According to DFT-r2SCAN, Ba₃Hf₂TiP₆ (No. 12) has a density of 5.777 g/cm³, a mean distance to the nearest neighbour of 2.760 Å, a lattice constant a of 6.814 Å, a lattice constant b of 11.79 Å, a lattice constant c of 7.524 Å and a β of the conventional cell of 107.6 °.
At the DFT-r2SCAN level, Ti2InN (R3m) shows a density of 6.514 g/cm³, a mean distance to the nearest neighbour of 2.313 Å, a lattice constant a of 3.060 Å, a lattice constant c of 21.18 Å and a shortest distance from In to another atom of 2.976 Å. In experiments on Ti2InN (P63/mmc), the density is 6.54 g/cm³ (theoretical density from lattice parameters).